| Formula | System | Functional | Remark | Core-level O 1s binding energy (from the vacuum level of the adsorbate-free surface, calibrated to one measured line) [eV] | Core-level O 1s binding-energy shift (relative to the substrate's own line) [eV] |
|---|---|---|---|---|---|
| α-cristobalite SiO2(101) with 4.9 single silanols per nm² | surface O atom (bonded to H and Si, and to Hf of the adsorbate; level with the adsorbate-free surface's top heavy atom) beside the adsorbed product of the step O-Hf(NEt2)3* → O-Hf(NHEt)(NEt2)2* + CH2=CH2 (earlier: Hf(NEt2)4 binds at O-H and loses NEt2 as HNEt2), coverage 0.61 per nm² | HSE06 ΔSCF on r2SCAN+rVV10 geometries | its lab check passed, but had no case like this; the product may have lower forms | 538.82 | 0.86 |